LAK on r2SCAN+rVV10 geometries predicts that 2H-WS2:Sb (P63/mmc, [Sb] = 3.7×10²⁰ cm⁻³, 1% of S sites) (bulk layered crystal, periodic array of neutral dopants, at the undoped r2SCAN+rVV10 lattice, no spin-orbit coupling) (remark: not checked against measurements) has a dopant scattering potential for holes (rms matrix element times cell volume, between states 0.46 Å⁻¹ apart and 0.34 eV from the band edge) of 73 eV Å³.
TASK on r2SCAN+rVV10 geometries gives heavily P-doped γ-InSe (R3m), [P] = 1.1×10²¹ cm⁻³ (6.25% of Se sites) (bulk layered crystal, periodic array of neutral dopants, site beside 3 In (in its layer's lower half, along z), at the undoped r2SCAN+rVV10 lattice, site symmetry 3m, no spin-orbit coupling) (remark: not checked against measurements; another form is close in energy, and other methods may prefer it) a dopant scattering potential for holes (rms matrix element times cell volume, between states 0.37 Å⁻¹ apart and 0.61 eV from the band edge) of 240 eV Å³.
DFT (r2SCAN) predicts that InAlP2 (space group P-4m2) in which Mg replaces 3.12% of the In atoms (3.4×10²⁰ cm⁻³) (ordered alloy, periodic array of neutral dopants, at the undoped r2SCAN lattice, no spin-orbit coupling) (remark: not checked against measurements) has a dopant scattering potential for holes (rms matrix element times cell volume, between states 0.48 Å⁻¹ apart and 0.17 eV from the band edge) of 85 eV Å³.
LAK on r2SCAN geometries predicts that Cd-substituted GaAlAs2 (P-4m2, 12.5% of the Al sublattice, dopant concentration 1.4×10²¹ cm⁻³) (ordered alloy, periodic array of neutral dopants, at the undoped r2SCAN lattice, no spin-orbit coupling) (remark: not checked against measurements) has a dopant scattering potential for holes (rms matrix element times cell volume, between states 0.78 Å⁻¹ apart and 0.23 eV from the band edge) of 120 eV Å³.